DFT results

At the r2SCAN level, an O vacancy near the interface of SiO₂ on 4H-SiC, polar (0001)/(000-1) faces (amorphous SiO₂ on 4H-SiC(0001̄) (C face), interface no. 2, 4.3 Å from the interface into the SiO₂, site with 2 Si nearest neighbours) (remark: one site in one model; shallow levels aren't counted) shows an equilibrium defect charge for any Fermi-level position in the band gap of 4H-SiC of 0.00 e.
According to CCSD(T)//PBE0-D3(BJ), the gas-phase reaction Al(CH3)2Cp → Al(cyclo[CCHCHCHCH])(CH3) + CH4 (remark: the same calculation in ωB97M-V missed its lab check on main-group barriers) has a ΔH‡(298 K), single step of 279.4 kJ/mol.
According to PBEsol on HSE06 geometries, a titanium-on-gallium substitution in wurtzite GaN (P6₃mc, No. 186) (charge 0, spin 1/2, about Cs symmetry, nucleus: Ga with 4 N at 1.94 to 1.96 Å, 3.23 Å from the atom with the most spin, mean of 2 alike) has a Voronoi spin population of the atom of 0.008 electrons.
At the detailed balance with unit sticking on rev-vdW-DF2 level, P(CH3)3 adsorbed on Cu(111) (remark: this method missed its lab check on binding energies) shows a desorption rate constant at 200 °C, log10(k/s⁻¹) of 1.7, a desorption rate constant at 300 °C, log10(k/s⁻¹) of 4.2 and a desorption rate constant at 400 °C, log10(k/s⁻¹) of 6.0.
At the PBE0-D3(BJ) level, the gas-phase reaction Al(Me-amd)(CH3)2 → Al(CH3)2 + Me-amd (Me-amd: N,N'-dimethylacetamidinate) (remark: not checked against measurements) shows an enthalpy of reaction at 298 K of 480.0 kJ/mol and a ΔrS at 298 K, 1 bar of 187 J/(mol K).
According to ωB97M-V//ωB97X-D3(BJ), the gas-phase dissociative ionization e⁻ + SiH3(nBu) → SiH2(nBu) + H⁺ + 2 e⁻ (remark: not checked against measurements) has a 0 K thermochemical limit for the reaction of 17.43 eV.
At the r2SCAN level, an O atom (neighbours Zn at 1.99 Å (which has 4 O), In at 2.14 Å (6 O), In at 2.23 Å (6 O), In at 2.35 Å (6 O)) in amorphous In-Ga-Zn-O (In:Ga:Zn = 3:1:1) (defect-free, melt-quenched sample 2) (remark: not checked against measurements; a learned potential made the glass) shows a ΔEB(O 1s, initial state) with respect to the pristine-film O average of -0.41 eV.
According to r2SCAN, the complex formed by a fluorine-on-oxygen substitution and an aluminum-on-hafnium substitution in HfO₂ (Pca2₁, No. 29) (lowest-energy structure taken separately for each charge) (remark: not checked against measurements) has a relaxation volume in charge state 0 of -1.8 Å3, a slope of the defect formation energy versus biaxial strain in the (001) plane (tensile positive) for charge state 0 of 39 meV/% and a strain derivative of the defect formation energy under uniaxial tension along [100], charge state 0 of -25 meV/%.